[PBE0-D3(BJ) on r2SCAN+rVV10 geometries] non-crystalline SiOCN with 11 atom % H (represented by Si₄₀O₄₀N₁₈C₁₀H₁₄), reaction Si-C + HCl → Si-Cl + H-C of one molecule with one Si-C bond, one 1.88 Å bond chosen as representative, whose attacked Si has 2 O, 1 N and 1 C neighbours and whose leaving C has 4 Si neighbours at 105°, 111° and 122° to the bond (remark: the glass is a bond-switching model; the highest of 2 saddles; a higher saddle may lie on the way): calculated E_LUMO − E_HOMO at Γ for the TS cell = 5.29 eV
[r2SCAN+rVV10] MgAl₂O₄ in the amorphous state, reaction Mg-O + HF → Mg-F + H-O of one molecule with one Mg-O bond, at one 1.96 Å bond chosen for a low-lying TS, where the attacked Mg has 5 O neighbors and the leaving O has 2 Al and 1 Mg, at 109° and 133° to the bond (remark: a learned potential made the glass; the attacked bond doesn't fully break): calculated E_LUMO − E_HOMO at Γ for the TS cell = 4.24 eV, calculated band gap E_g of the simulation cell (Γ point, product) = 4.01 eV
[PBE0-D3(BJ) on r2SCAN+rVV10 geometries] amorphous HfSiO4, reaction Si-O + HBr → Si-Br + H-O of one molecule with one Si-O bond, at one 1.61 Å bond picked for a low transition state, with the attacked Si bonded to 4 O, and the leaving O to 1 Si and 1 Hf at an angle of 109° to the bond (remark: a learned potential made the glass; the molecule is no longer intact at the start): calculated zone-center band gap of the supercell with the intact molecule next to the reaction site = 6.18 eV
[r2SCAN+rVV10] amorphous Hf2Si2O5N2, reaction Si-O + HBr → Si-Br + H-O of one molecule with one Si-O bond, at one 1.67 Å bond picked as typical, with the attacked Si bonded to 2 O and 2 N, and the leaving O to 2 Si at an angle of 129° to the bond (remark: a learned potential made the glass): calculated E_LUMO − E_HOMO at Γ for the starting cell without the molecule = 3.14 eV, calculated zone-center band gap of the supercell with the intact molecule next to the reaction site = 3.13 eV, calculated band gap E_g of the simulation cell (Γ point, product) = 3.09 eV
[PBE0-D3(BJ) on r2SCAN+rVV10 geometries] amorphous GeSe2, reaction Se-Se + CH3OH → Se-OCH3 + H-Se of one molecule with one Se-Se bond, at one 2.31 Å bond picked for a low product, with the attacked Se bonded to 1 Se and 1 Ge, and the leaving Se to 1 Se and 1 Ge at an angle of 108° to the bond (remark: a learned potential made the glass; the highest of 2 saddles): calculated E_LUMO − E_HOMO at Γ for the TS cell = 1.71 eV
[PBE0-D3(BJ) on r2SCAN+rVV10 geometries] CaMgSi₂O₆ in the amorphous state, reaction Mg-O + HF → Mg-F + H-O of one molecule with one Mg-O bond, at one 1.9 Å bond selected for a low transition-state energy, attacked Mg coordinated by 4 O, leaving O by 1 Si and 1 Mg, Mg–O–Si angle 141° (remark: a learned potential made the glass; the molecule falls apart with no barrier; the attacked bond doesn't fully break): calculated band gap E_g of the simulation cell (Γ point, product) = 6.43 eV
[PBE0-D3(BJ) on r2SCAN+rVV10 geometries] Nb₂O₅ in the amorphous state, reaction Nb-O + H2 → Nb-H + H-O of one molecule with one Nb-O bond, single reaction site picked for a low TS: breaking bond 3.99 Å, first shell of attacked Nb 6 O, first shell of leaving O 2 Nb, angles to the bond at leaving atom 55° and 167° (remark: a learned potential made the glass; reducing the cations instead may be far more favourable; the attacked bond doesn't fully break): calculated E_LUMO − E_HOMO at Γ for the TS cell = 4.76 eV, calculated band gap E_g of the simulation cell (Γ point, product) = 4.23 eV
[PBE0-D3(BJ) on r2SCAN+rVV10 geometries] Si₄O₅N₂ in the amorphous state, reaction Si-N + HBr → Si-Br + H-N of one molecule with one Si-N bond, for one 1.62 Å Si–N bond chosen for its low-energy transition state, attacked Si coordinated by 4 N, leaving N by 2 Si, Si–N–Si angle 142° (remark: a learned potential made the glass): calculated E_LUMO − E_HOMO at Γ for the starting cell without the molecule = 5.80 eV, calculated zone-center band gap of the supercell with the intact molecule next to the reaction site = 5.79 eV
[r2SCAN+rVV10] hydrogenated silicon-rich silicon nitride (SRN, a-SiN:H, H atomic fraction 13%) represented by Si₅₂N₅₆H₁₆, reaction Si-Si + HCl → Si-Cl + H-Si of one molecule with one Si-Si bond, one 2.6 Å bond picked to give a low product, attacked Si with 2 N + 2 Si and leaving Si with 1 N + 3 Si at 109°/112°/126° to the bond (remark: the glass is a bond-switching model): calculated E_LUMO − E_HOMO at Γ for the starting cell without the molecule = 2.65 eV
[PBE0-D3(BJ) on r2SCAN+rVV10 geometries] La₂Si₂O₇ in the amorphous state, reaction Si-O + NH3 → Si-NH2 + H-O of one molecule with one Si-O bond, one representative site: d(Si–O) = 1.61 Å, attacked Si neighbors 4 O, leaving O neighbors 1 Si + 2 La, ∠Si–O–X = 95°, 139° from this bond (remark: a learned potential made the glass; the attacked bond doesn't fully break): calculated E_LUMO − E_HOMO at Γ for the TS cell = 6.66 eV, calculated band gap E_g of the simulation cell (Γ point, product) = 6.56 eV
[PBE0-D3(BJ) on r2SCAN+rVV10 geometries] LaAlO₃ in the amorphous state, reaction La-O + HBr → La-Br + H-O of one molecule with one La-O bond, for a single typical 2.36 Å bond, target La 8-fold coordinated by O, leaving O 4-fold by La at 106°, 106° and 112° to the bond (remark: a learned potential made the glass; the molecule falls apart with no barrier; the attacked bond doesn't fully break): calculated band gap E_g of the simulation cell (Γ point, product) = 5.72 eV
[PBE0-D3(BJ) on r2SCAN+rVV10 geometries] borosilicate glass with four B to 15 Si (modelled as Si30B8O72), reaction B-O + HCl → B-Cl + H-O of one molecule with one B-O bond, at one 1.36 Å bond picked for a low transition state, with the attacked B bonded to 3 O, and the leaving O to 1 B and 1 Si at an angle of 138° to the bond (remark: the glass is a bond-switching model; the attacked bond doesn't fully break): calculated E_LUMO − E_HOMO at Γ for the TS cell = 7.09 eV, calculated band gap E_g of the simulation cell (Γ point, product) = 7.14 eV